First-principles data

Al2SiSe (I-42d) by r²SCAN+rVV10 -> density 2.87 g/cm3, ΔE vs. competing phases 74 meV atom⁻¹, E_coh per atom 4.11 eV/atom
ZrIBr (R-3m) by r²SCAN+rVV10 -> density 5.94 g/cm3, E_coh per atom 4.21 eV/atom
Lu4Sc9Si2S11 (P-1) by r2SCAN -> density 5.15 g/cm3, ΔE vs. competing phases 15 meV atom⁻¹, E_coh per atom 5.60 eV/atom, D(E_F) 0.42 per eV per atom
SnTe (P63/mmc) by r²SCAN+rVV10 -> density 6.37 g/cm3, E_coh per atom 3.23 eV/atom, D(E_F) 0.019 per eV per atom; vs experiment: SnTe (Fm-3m): density 6.48 g/cm³, cohesive energy 568 kJ/mol (heats of formation)
Ti3ON (Imm2), spin polarisation off by r2SCAN -> density 5.15 g/cm3, E_coh per atom 6.28 eV/atom, D(E_F) 0.681 per eV per atom
RaGaSi5 (Pnma) by r2SCAN -> density 4.85 g/cm3, ΔE vs. competing phases 50 meV atom⁻¹, E_coh per atom 4.09 eV/atom, D(E_F) 0.13 per eV per atom
AgCuHgSnTe4 (I-4) by r²SCAN+rVV10 -> density 6.61 g/cm3, ΔE vs. competing phases 10 meV atom⁻¹, E_coh per atom 2.85 eV/atom, D(E_F) 0.02 per eV per atom
La2AlI2 (P-3m1) by r2SCAN -> density 4.75 g/cm3, ΔE vs. competing phases 135 meV atom⁻¹, E_coh per atom 3.88 eV/atom, D(E_F) 0.40 per eV per atom